DFT results

Task: estimate the r2SCAN result for the AlScCaSiO6 (011) surface [P2_1/c].
Answer: ionization energy 6.85 eV

Q: What does Boltzmann equation in r2SCAN give for Zn3HgS4 [Pmn2_1]?
A: The share of the lattice thermal conductivity that is tunnelling between modes at 300 K by the Boltzmann equation in r2SCAN is 3.18 %, the ratio of the best direction's lattice thermal conductivity to the worst's at 300 K by the Boltzmann equation in r2SCAN is 1.23, the lattice thermal conductivity in its worst direction at 300 K by the Boltzmann equation in r2SCAN is 3.72 W/(m K), the mean width of the phonons, as a share of their frequency, at 300 K by the Boltzmann equation in r2SCAN is 1.67 % and the mean lattice thermal conductivity at 300 K by the Boltzmann equation in r2SCAN is 4.25 W/(m K).